According to TASK, an As vacancy near the interface of pseudomorphic In0.5Ga0.5P on GaAs(001) (4.9 Å into the GaAs from interface 1, at a site bonded to 4 Ga) (remark: one site in one model; shallow levels aren't counted; the defect moves or rebonds away from this site) has a stable charge state q at EF = EV (GaAs) of 1 e and a stable charge state for the Fermi level at the GaAs conduction band minimum of -3 e. According to HSE06 ΔSCF on r2SCAN+rVV10 geometries, a surface O atom (bonded to Ga, and to Al of the adsorbate; accepting an H bond from O; 1.2 Å below the adsorbate-free surface's top heavy atom) beside the adsorbed product of the step O-H* + O-AlEt2* → (O)2AlEt* + C2H6 (earlier: AlEt3 monomer binds at O-H and loses Et as C2H6) on amorphous InGaZnO4 surface with OH at an areal density of 6.9 nm⁻² (adsorbed at an areal density of 0.86/nm²) (remark: its lab check passed, but had no case like this; one small patch, and a learned potential made the glass; the surface is metastable, as it has a lower form; the product may have lower forms) has an O 1s binding energy (referenced to the vacuum level of the adsorbate-free surface, calibrated to one measured line) of 534.35 eV and an O 1s BE shift from the substrate signal of -0.19 eV. At the DFT (PBEsol) level, W interface diffusion at the Mo(110) ∥ TaN(0001) CSL interface (WC-type TaN, Ta termination) (periodic interface cell with 15:14 surface cells, 0.4° between the lattices, TaN strain 1.4% × -0.7%) (remark: the same calculation in r2SCAN missed its lab check; an idealized interface) shows a solute segregation energy from the preferred site in bulk molybdenum (negative for binding) of -0.01 eV. According to RPBE, diffusion of the pair of substitutional F and a vacancy on N sites in bulk rock-salt TiN (remark: not checked against measurements) has a migration energy barrier of 2.62 eV.